Simulation summary

With r2SCAN meta-GGA, we obtain for LaAu$_{4}$Ge$_{2}$ in P4$_{2}$/mnm, no. 136 a real part of the relative permittivity at 633 nm of -3.0 and an imaginary part of the dielectric function at 633 nm of 25.